compound & symmetry & case & theory & result \\
\hline
wurtzite GaN & P6_3mc, no. 186 & B–N defect pair (B_Ga–N_i), charge +3, Cs symmetry, local vibrational mode: the 10th highest of 13, in a phonon gap & r²SCAN & share of the mode's kinetic energy (on an N 1.45 Å from the defect's B) 0.39; share of the mode's kinetic energy (on the defect's B) 0.22; share of the mode's kinetic energy (on an N 1.32 Å from the defect's N, the higher in share of 2 such) 0.11; share of the mode's kinetic energy (on an N 1.32 Å from the defect's N, the lower in share of 2 such) 0.10; share of the mode's kinetic energy (on an N 1.46 Å from the defect's B) 0.04; angle of the motion from the c axis (for the defect's B) 88 degrees \\
Ge-I & - & C–S defect pair (C_Ge–S_Ge), at the measured lattice, charge +1, C3v symmetry, local vibrational mode: the 2nd highest of 2 & r²SCAN & share of the mode's kinetic energy (on the defect's C) 0.82; share of the mode's kinetic energy (on a Ge 2.00 Å from the defect's C, the highest in share of 3 such) 0.04; share of the mode's kinetic energy (on a Ge 2.00 Å from the defect's C, the 2nd highest in share of 3 such) 0.04; share of the mode's kinetic energy (on a Ge 2.00 Å from the defect's C, the 3rd highest in share of 3 such) 0.04; angle of the motion from a ⟨111⟩ direction (for the defect's C) 0 degrees \\
3C-SiC & F-43m & C on Si's site next to a vacancy of Si, 3C polytype, charge -1, Cs symmetry, local vibrational mode: the 2nd highest of 3, in a phonon gap & r²SCAN & share of the mode's kinetic energy (on a C 1.69 Å from the defect's C, the higher in share of 2 such) 0.36; share of the mode's kinetic energy (on a C 1.69 Å from the defect's C, the lower in share of 2 such) 0.26; share of the mode's kinetic energy (on the defect's C) 0.14 \\